1. PbMn₂YSi (I4mm, tetragonal): MACE-MPA-0 (machine-learned potential) (remark: not the ground state) G_VRH 37.58 GPa, E_VRH 93.67 GPa, elastic tensor component C11 93.99 GPa, elastic tensor component C12 64.31 GPa, elastic tensor component C13 42.66 GPa, elastic tensor component C33 77.10 GPa